Simulation summary

Compound & Symmetry & Method & Calculated band gap [eV] & observed \\
\hline
LiLuO2 & P3m1 & r2SCAN meta-GGA & 4.68 & - \\
NaLaS4 & P4/nbm & r²SCANh & 2.22 & - \\
Cs$_2$ScInBr$_6$ & No. 225 & HSE06 hybrid DFT & 3.20 & - \\
TaMoO$_4$ & No. 2 & r²SCANh & 2.36 & - \\
AgVO$_3$ & No. 57 & DFT (PBE) & 1.76 & - \\
elpasolite K$_2$LiAlF$_6$ & - & HSE06 hybrid DFT & 10.37 & - \\
AgAuS & No. 63 & HSEsol & 1.37 & - \\
Cs2CaScI6 & P-6m2 & r²SCAN+rVV10 & 0.55 & - \\
KAu2As & I41/amd & HSEsol & 0.86 & - \\
Cu$_2$PdCl$_4$ & No. 64 & HSE06 hybrid DFT & 1.74 & - \\
(H$_3$O)KSO$_4$ & No. 14 & r²SCANh & 7.06 & - \\
EuPtN & P42/mmc & r2SCAN meta-GGA & 0.00 & - \\
CaVSiO5 & Cc & HSE06 hybrid DFT & 2.71 & - \\
K2GeSi & C2/c & r2SCAN meta-GGA & 1.52 & - \\
TlVO$_3$ & No. 62 & HSE06 hybrid DFT & 4.01 & - \\
BiBO3 & Pna21 & DD-r²SCANH with spin-orbit coupling & 5.22 & - \\
LuOF & No. 216 & HSE06 hybrid DFT & 7.28 & - \\
Cs$_2$PoO$_3$ & No. 173 & HSE06 hybrid DFT & 4.99 & - \\
BiCuS$_2$ & No. 11 & HSE06+D3 & 0.81 & BiCuS2 (Pnma): band gap 1.65 eV (approximate value) \\
NaVN$_2$ & No. 166 & HSE06 hybrid DFT & 0.27 & - \\
ordered Cs$_{0.5}$K$_{0.5}$ICl & No. 107 & HSE06 hybrid DFT & 2.87 & - \\
CaFe$_2$AsN & No. 63 & DFT (PBEsol) & 0.00 & - \\
Y$_3$Mg$_3$CuSi$_2$ & No. 189 & r2SCAN meta-GGA & 0.00 & - \\
BaAgAl$_2$Sn & No. 129 & r2SCAN meta-GGA & 0.00 & - \\